Computed values

Calculations on the S(O)–F(i) pair in m-hafnium oxide (charge 0, spin 1/2, on the O site with 3 Hf at a mean 2.08 Å, about C1 symmetry) with DD-PBE0 on HSE06 geometries (remark: this charge is never the stable one) yield a net spin on all the F atoms of 0.02 electrons, a net spin on all the Hf atoms of 0.04 electrons, a net spin on all the O atoms of 0.43 electrons and a net spin on all the S atoms of 0.52 electrons.
Calculations on F on O's site next to interstitial H in ZrSiO4 (space group I41/amd) (charge +1, spin 1/2, about C1 symmetry) with PBEsol on HSE06 geometries (remark: this charge is never the stable one) yield a net spin on all the F atoms of 0.03 electrons, a net spin on all the H atoms of 0.01 electrons, a net spin on all the O atoms of 0.19 electrons, a net spin on all the Si atoms of 0.03 electrons and a net spin on all the Zr atoms of 0.74 electrons.
With PBEsol on HSE06 geometries, we obtain for F on O's site next to La on Zr's site in HfZrO4 (space group Pc) (polar orthorhombic phase, Hf and Zr in alternate (001) planes, charge +1, spin 1/2, on the O site with 2 Hf and 1 Zr at a mean 2.11 Å, about C1 symmetry) (remark: a lower, rearranged state exists) a net spin on all the F atoms of 0.00 electrons, a net spin on all the Hf atoms of 0.00 electrons, a net spin on all the La atoms of 0.04 electrons, a net spin on all the O atoms of 0.98 electrons and a net spin on all the Zr atoms of -0.01 electrons.